Formula; Space group; System; Method; Result
MgZrCu4; F-43m; -; DFT (PBEsol); phonon-limited resistivity at 300 K 26 μΩ cm
ScHg2AgSe4; I-42m, #121; -; SOGGA; volume 27 Å³/atom
Al8Sr3Ba; P3m1, #156; on the lattice of BaCa3Al8; OFR2; density of states within about 0.4 eV of the Fermi level 0.470 states/eV per atom
V4HfSe10; P-3m1, #164; -; PBEsol+SOC; net moment 0.3 μB/atom